crystal; symmetry; system; method; result
Zn₃P₂O₈; #2; -2.25% uniaxial strain along [010]; HSE06; "maximum distance from P to its first-shell neighbors 1.549 Å; avg. transverse strain ε_T 0.847 %"
Ga₃Al₃Sb₂PAs₃; #8; -3% uniaxial strain along [100]; HSE06; "maximum distance from P to its first-shell neighbors 2.434 Å; avg. transverse strain ε_T 0.736 %"
YP5; P21/m; +3% uniaxial strain along [100]; HSE06; "maximum distance from P to its first-shell neighbors 2.200 Å; avg. transverse strain ε_T -0.472 %"
ordered In₀.₄Ga₀.₆P; #8; +1.2% uniaxial strain along [010]; HSE06; "maximum distance from P to its first-shell neighbors 2.546 Å; avg. transverse strain ε_T -0.286 %"
In₄N₃P; #8; +2.4% biaxial strain in the (001) plane; r²SCAN; "maximum distance from P to its first-shell neighbors 2.500 Å; out-of-plane strain normal to (001) -2.107 %"
Ga₆PAs₅; #8; -1% biaxial strain in the (010) plane; r²SCAN; "maximum distance from P to its first-shell neighbors 2.370 Å; out-of-plane strain normal to (010) 0.553 %"
Sb₂PTe₃; #8; -0.5% uniaxial strain along [001]; r2SCAN+D3(BJ); "maximum distance from P to its first-shell neighbors 3.120 Å; avg. transverse strain ε_T 0.177 %"
GaAl₃P₂Sb₂; #38; -2% uniaxial strain along [001]; HSE06; "maximum distance from P to its first-shell neighbors 2.434 Å; avg. transverse strain ε_T 0.648 %"
Al₇P₆Sb; #8; -0.75% uniaxial strain along [010]; r²SCAN; "maximum distance from P to its first-shell neighbors 2.396 Å; avg. transverse strain ε_T 0.183 %"
In₃BP₄; #44; -; r²SCAN; maximum distance from P to its first-shell neighbors 2.592 Å
Mg3P2O8; Cmce; -1% biaxial strain in the (001) plane; r²SCAN; "maximum distance from P to its first-shell neighbors 1.592 Å; out-of-plane strain normal to (001) 0.691 %"
ordered InP₀.₅As₀.₅; #6; +2.4% biaxial strain in the (001) plane; r²SCAN; "maximum distance from P to its first-shell neighbors 2.614 Å; out-of-plane strain normal to (001) -1.353 %"
B₅Al₃PSb₇; #25; -; r²SCAN; maximum distance from P to its first-shell neighbors 2.034 Å
BaP2O4H4; Ccce; +1% uniaxial strain along [001]; r2SCAN+D3(BJ); maximum distance from P to its first-shell neighbors 1.512 Å
FePSe; #14; +0.75% uniaxial strain along [001]; HSE06; "maximum distance from P to its first-shell neighbors 2.335 Å; avg. transverse strain ε_T -0.103 %"
calcium silver gold phosphide (Ca₂Ag₇AuP₄); #6; -1.2% biaxial strain in the (001) plane; r²SCAN; "maximum distance from P to its first-shell neighbors 2.721 Å; out-of-plane strain normal to (001) 1.167 %"
RTP (RbTiPO₅); -; at 10 GPa; PBEsol; "maximum distance from P to its first-shell neighbors 1.544 Å; change in cell volume -9.322 %"
phosphorus(III) fluoride (PF₃); #40; +0.75% biaxial strain in the (100) plane; HSE06+D3; "maximum distance from P to its first-shell neighbors 1.578 Å; out-of-plane strain normal to (100) -0.438 %"
In₄B₃P₇; #44; at 3 GPa; r²SCAN; "maximum distance from P to its first-shell neighbors 2.101 Å; change in cell volume -2.966 %"
InGa₆P₄Sb₃; #8; +0.5% uniaxial strain along [010]; r²SCAN; "maximum distance from P to its first-shell neighbors 2.565 Å; avg. transverse strain ε_T -0.103 %"
GaAl₄BP₆; #8; +1% uniaxial strain along [010]; r²SCAN; "maximum distance from P to its first-shell neighbors 2.429 Å; avg. transverse strain ε_T -0.207 %"
AlGa4NP4; P1; -0.8% biaxial strain in the (001) plane; HSE06; "maximum distance from P to its first-shell neighbors 2.371 Å; out-of-plane strain normal to (001) 0.584 %"
Ba₂Ge₂AsP₃; #5; +0.8% uniaxial strain along [001]; HSE06; "maximum distance from P to its first-shell neighbors 2.337 Å; avg. transverse strain ε_T -0.297 %"
α-cadmium diphosphide; -; at 3 GPa; HSE06; "maximum distance from P to its first-shell neighbors 2.178 Å; change in cell volume -4.288 %"
GaInPAs; #25; -; HSE06; maximum distance from P to its first-shell neighbors 2.543 Å
barium gold phosphide (BaAu₂P₄); #70; at 4 GPa; HSE06; "maximum distance from P to its first-shell neighbors 2.347 Å; change in cell volume -8.637 %"
C₂Cl₄N₃P; #63; at 1 GPa; HSE06+D3; "maximum distance from P to its first-shell neighbors 1.607 Å; change in cell volume -8.605 %"
BaSeP₂O₈; #12; -3% biaxial strain in the (001) plane; HSE06; "maximum distance from P to its first-shell neighbors 1.545 Å; out-of-plane strain normal to (001) 2.004 %"
Ga₃AlP₂SbAs; #1; at 1 GPa; HSE06; "maximum distance from P to its first-shell neighbors 2.423 Å; change in cell volume -1.292 %"
NaZrPO5; C2/c; +1.2% biaxial strain in the (001) plane; r²SCAN; "maximum distance from P to its first-shell neighbors 1.544 Å; out-of-plane strain normal to (001) -0.868 %"
ordered GaP₀.₂As₀.₈; #44; -1.5% biaxial strain in the (001) plane; r²SCAN; "maximum distance from P to its first-shell neighbors 2.379 Å; out-of-plane strain normal to (001) 1.284 %"
Ga₂AlPAs₂; #44; -2% biaxial strain in the (010) plane; PBEsol; "maximum distance from P to its first-shell neighbors 2.374 Å; out-of-plane strain normal to (010) 1.273 %"